## CuAu2AsSe4 in I-42m
PBEsol results
volume per atom: 23.7 Å^3/atom

## In4P3Sb in Cm
HSE12s results
calculated minimum direct energy gap: 0.466 eV

## S6SnTiZr in Cm, (001) in-plane biaxial strain of +1.6%, no out-of-plane cell relaxation
r2SCAN+D3(BJ) results
remark: without LO-TO splitting
maximum zone-center phonon frequency (no LO-TO splitting): 359 1/cm

## As4SiSnZn2 in I-4
r²SCAN results
density: 5.137 g cm⁻³
mean NN distance: 2.426 Å
lattice parameter a: 5.732 Å
unit-cell edge length c: 11.36 Å
average As-site bond length (first coordination sphere): 2.374 Å